Simulation summary

Hg24Zn7PdSe32 (C2)
functional: r²SCAN
magnetic moment: 0.00 μB/atom

Co3CuGa4 (Pmmm)
functional: r²SCAN
magnetic moment: 0.33 μB/atom

Y3NiZn3Ge2 (P-62m)
functional: r²SCAN
magnetic moment: 0.00 μB/atom

TcCo2Ga8 (Cmmm)
functional: r²SCAN
remark: the magnetic order is undecided
magnetic moment: 0.05 μB/atom

CuIn3P2S2 (P-4m2)
functional: r²SCAN+rVV10
magnetic moment: 0.00 μB/atom

BaSn3S4 (Pm)
functional: r²SCAN
magnetic moment: 0.00 μB/atom

SnSi3 (P-4m2)
functional: r²SCAN+rVV10
magnetic moment: 0.00 μB/atom

Cs3PrO3 (C2/m)
functional: r²SCAN0
remark: 4f moments left out
magnetic moment: 0.00 μB/atom

CaMg28CoCr2O32 (Fmm2)
functional: HSE06
remark: the magnetic order is undecided
magnetic moment: 0.14 μB/atom

AgZn2AlSe4 (I-42m)
functional: HSE06
magnetic moment: 0.00 μB/atom

V16NSe15 (Cm)
functional: r²SCAN
remark: the magnetic order is undecided
magnetic moment: 0.03 μB/atom

NdCuS2 (P21/c)
functional: HSE06
remark: 4f moments left out
magnetic moment: 0.00 μB/atom